Calculations on the reaction Cu* + ZrCl4(g) → [1 Zr in Cu's place, with 2 Cl adsorbed]* + CuCl2(g) at a top Cu atom (originally bonded to 3 O) on clean CuO(111) (1.39 nm² cell) with rev-vdW-DF2//r2SCAN+rVV10 (remark: not checked against measurements; a lower magnetic state may exist; its electronic state is in doubt; r2SCAN+rVV10 distorts this crystal's cell) yield a conversion energy ΔE_conv of -0.85 eV.
With RPBE//r2SCAN+rVV10, we obtain for the reaction Ti* + 2 BBr3(g) → [2 B in Ti's place, with 2 Br adsorbed]* + TiBr4(g) at a top Ti atom (originally bonded to 5 O) on clean anatase TiO₂ (101) slab (1.55 nm² cell) (remark: not checked against measurements) a conversion energy ΔE_conv of -2.49 eV.